- N on O's site near the interface of amorphous HfO2 on amorphous InGa3Zn2O8, 0.6 Å into the amorphous InGa3Zn2O8 from interface 1, at a site bonded to 1 Ga + 1 Hf + 1 Zn, Fermi level at the VBM of amorphous InGa3Zn2O8, against N2 molecules and O2 molecules: HISS (remark: one site in one model; includes a wider rearrangement of the stack; not converged with the cell's size; an unsure charge correction; not checked against measurements) formation energy (charge +5) -10.82 eV
- gas-phase ion-pair formation e⁻ + SbCl2(OiPr) → SbCl(OiPr)⁺ + Cl⁻ + e⁻: r²SCAN-D4//ωB97X-D3(BJ) (remark: not checked against measurements) thermochemical threshold energy at 0 K 7.41 eV
- m-HfO₂(1̄11) + 0.8 HBr nm⁻² (added to the bare surface), recoil ejection of Br from the surface, outermost Br atom with 3 Br-Hf bonds to the surface, recoil along the outward surface normal, 1.31 nm² cell, 0 K: DFT-r2SCAN mean length of its Br-Hf bonds to the surface (before the kick) 3.25 Å, Bader charge of the kicked Br (before the kick) -0.70 e, mean Bader charge of the Hf bonded to it (before the kick) 2.61 e
- OH-terminated anatase TiO₂(001) (4.7 terminal OH nm⁻²), surface Ti atom (bonded to 4 O, and to O of the adsorbate; 1.6 Å below the adsorbate-free surface's top heavy atom) beside the adsorbed product of the step OH* + HCOOH → O2CH* + H2O, 0.78 nm⁻² coverage: r²SCAN ΔSCF on r²SCAN+rVV10 geometries (remark: the real surface's full reconstruction is left out; its calibration, in a metal, may not carry over; the product may have lower forms; less sure for a transition metal in a compound) core-level Ti 2p3/2 binding energy (from the vacuum level of the adsorbate-free surface, calibrated to one measured line) 463.15 eV
- bixbyite indium sesquioxide, substitutional rhodium impurity at the indium site, charge +2, spin 1, on the In site with 6 O at a mean 2.18 Å, about Ci symmetry, nucleus: O with 4 In at 2.10 to 2.29 Å, 3.99 Å from the atom with the most spin, mean of 2 alike: DFT-HSE06 principal ¹⁷O hyperfine value (smallest in size) -0.02 MHz, principal ¹⁷O hyperfine value (middle in size) -2.26 MHz, principal ¹⁷O hyperfine value (largest in size) -5.80 MHz, core-polarization part of the isotropic ¹⁷O hyperfine coupling 2.26 MHz
- boron arsenide (F4̄3m, no. 216), Ca replacing B at the coherent twin interface with (111) twin plane, rotational twin, q = -1, referenced to the corresponding bulk site on the polar fault's low-energy side: r²SCAN (VASP) (remark: not checked against measurements; a lower structure may be missing; uncertain by about 0.005 eV from the potential step across the fault) site energy (1.1 Å from the fault's middle towards the anion face, in hexagonal stacking) -0.128 eV, site energy (1.7 Å from the fault's middle towards the cation face, in cubic stacking) -0.521 eV, site energy (3.8 Å from the fault's middle towards the anion face, in cubic stacking) 0.162 eV, site energy (4.5 Å from the fault's middle towards the cation face, in cubic stacking) 0.032 eV, site energy (6.6 Å from the fault's middle towards the anion face, in cubic stacking) 0.034 eV
- aluminum nitride, carbon-yttrium pair (C(N)–Y(Al)), ground-state configuration in each charge state: DD-r²SCAN (remark: not checked against measurements) relaxation volume (charge +3, Fermi level at the valence band top) 18.4 Å³, relaxation volume (charge +3, Fermi level at the conduction band bottom) 39.5 Å³, slope of the formation energy with tensile biaxial strain in the (001) plane (charge +3, Fermi level at the valence band top) -228 meV/%, slope of the formation energy with tensile strain under uniaxial stress along [100] (charge +3, Fermi level at the valence band top, minimum over orientations) -117 meV/%, slope of the formation energy with tensile strain under uniaxial stress along [100] (charge +3, Fermi level at the valence band top, maximum over orientations) -43 meV/%
- C_i point defect near the interface of a-Al₂O₃ on a-InGaZn₄O₇, 3.5 Å into the amorphous InGaZn4O7 from interface 2, bonded to 3 O at charge +4, bonded to 1 In + 2 O at charge +2, Fermi level at the VBM of amorphous InGaZn4O7, against graphite: DFT-r2SCAN (remark: one site in one model; includes a wider rearrangement of the stack; not converged with the cell's size; not checked against measurements) formation energy (charge +4) -2.58 eV
- wet-etch step in which H₂O₂ cleaves the Ga-N bond of GaCl₂(H₂O)-NHGa(OH)₂(H₂O), a cluster representing GaN, in water without breaking its own O-O bond, extra explicit waters: 3, etchant: 1 M, path: new group binds to the metal first: LC-ωPBE-D3(BJ)/SMD//B3LYP-D4 (remark: this method missed its lab check; the metal has fewer neighbors than in many solids, so may react far more easily than its film; the metal may hold too few waters; ωB97M-V's barriers on metals are below measured ones; forms with a further bridge, which can be much lower, were left out) Gibbs energy barrier at 25 °C (largest rise from the reactants or any minimum reached first) 86.4 kJ/mol, log10 of the Eyring rate per bond in s⁻¹ (25 °C, 1 mol/L of etchant) -2.3
- CaF₂(111) surface, ligand transfer F* + Hhfac → hfac* + HF, which hands hfac to a top Ca atom (originally bonded to 7 F), A = 1.52 nm² per surface cell: ωB97M-V//r²SCAN+rVV10 (remark: r2SCAN+rVV10 missed its lab check on barriers; a lower path may exist; no saddle was found) activation barrier (from the adsorbed state) 1.02 eV
- reaction Ru(C2H5)Cp(CO)2* → Ru(cyclo[CCHCHCHCH])(C2H5)(CO)2* + H* on Ru(0001) precovered with 7.5 CO per nm², lateral cell area: 1.59 nm²: harmonic transition-state theory on RPBE//rev-vdW-DF2 (remark: may be too fast, as any rise to the separated fragments isn't counted) log10 of the reaction probability per collision from the gas (300 °C, if the layer doesn't block it) -26.8
- amorphous gallium-zinc oxide (5:1 Ga:Zn), Zn atom (neighbours O at 1.86, 1.87, 2.11 and 2.42 Å; nearest metal Ga at 2.81 Å; 2.44 Å from the defect) at an O vacancy (charge +2; the missing O was bonded to 2 Ga and 1 Zn; nearest metals Ga at 1.8 Å, Zn at 2.4 Å, Ga at 2.5 Å, Ga at 3.2 Å and Ga at 3.5 Å): HSE06 ΔSCF on r²SCAN geometries (remark: not checked against measurements; a learned potential made the glass; without the cell's charged background, about 0.2 eV higher per unit of positive charge) core-level Zn 2p binding-energy shift (relative to its element's mean in the defect-free film) 0.89 eV